Computed values

## TlSrMg3V3O12 [C2/c], temperature: 300
Boltzmann equation in the hybrid HSE06 results
mean phonon thermal conductivity at room temperature from Boltzmann transport with the HSE06 hybrid functional: 1.43 W m⁻¹ K⁻¹
lattice thermal conductivity along the least conductive direction at room temperature (BTE, HSE06): 1.17 W m⁻¹ K⁻¹
max/min LTC anisotropy at room temperature (DFT-HSE06 + BTE): 1.52
mean relative phonon linewidth at room temperature (HSE06): 3.7 %
off-diagonal fraction κOD/κL at room temperature from phonon Boltzmann transport at the HSE06 level: 43.63 %